Simulation summary

Q: What does r2SCAN meta-GGA give for C on O's site next to Ge on Zr's site in monoclinic ZrO2 (P21/c) (charge -2, on the O site with 4 Zr at 2.15 to 2.27 Å, atom: Zr with 6 O at 2.07 to 2.29 Å and 1 C at 2.26 Å, 2.3 Å from the defect)?
A: The Bader charge of Zr (ground state) is 2.54 e and the change in the Bader charge of Zr (from the perfect crystal) is -0.13 e.